Computed values

ωB97X-D3(BJ) predicts that the gas-phase reaction between BBr₃ and SiHCl yielding the insertion product BBr₂SiHBrCl has a Hirshfeld charge on the B in the product of 0.01 e and a Hirshfeld charge on the Si in the product of 0.24 e.